r2SCAN molecular dynamics predicts that the recoil ejection of O from the surface of clean W(110) + 3.5 O/nm² (primary knock-on atom O in the topmost position, 3 O–W bonds to the slab, directed along the normal toward vacuum, 0.85 nm² cell, 0 K) (remark: this method missed its lab check on differences between elements' cohesive energies) has an energy threshold for recoil-induced ejection (E_thr) of 7.59 eV and a threshold recoil energy divided by the unrelaxed removal energy of 1.01.
one-shot HSE06 on r2SCAN+rVV10 orbitals and geometries predicts that the 10-cation-layer free-standing (110) slab of NaCl-type MgO (Fm-3m) (2×2 cell, with 1 × (O replaced by 2 Cl) on each face per 50 Å² cell) (remark: not checked against measurements) has a surface energy per unit area (mean of both faces, relative to the crystal and free HCl and H2O at 0 K) of 1.3 J m⁻², an energy relative to the bulk rock salt (Fm-3m) phase and free HCl and H2O at 0 K of 207.1 meV per cation, an oxygen-to-chlorine substitution energy of the bare film per O replaced by 2 Cl (reactant HCl, byproduct H2O, negative if favorable) of -3.316 eV and an IE shift vs. bare film (from bulk Ev, avg. of both faces) of 1.28 eV.